compound & symmetry & method & computed VBM–CBM gap [eV] & measured \\
\hline
Ag2 Ge1 Te3 & Cmc2$_{1}$ & DFT-HSE06 & 0.70 & Ag2 Ge1 Te3 (phase not stated): band gap = 0.25 eV (thermal gap, transport) \\